First-principles data

HSE06 on r2SCAN geometries gives an O atom (neighbours In at 2.14 Å (which has 5 O), In at 2.18 Å (5 O), In at 2.28 Å (6 O), In at 2.33 Å (6 O); 2.43 Å from the defect) at interstitial H (charge -1; as H on metal; nearest metals In at 1.9 Å, In at 1.9 Å, In at 2.1 Å, In at 3.0 Å and In at 3.2 Å) in amorphous In-Zn-O with In:Zn = 5:1 (remark: such values missed their lab check; a learned potential made the glass; usually not the lowest form at this charge) a ¹⁷O C_Q of 2.54 MHz and an electric field gradient asymmetry parameter of 0.30.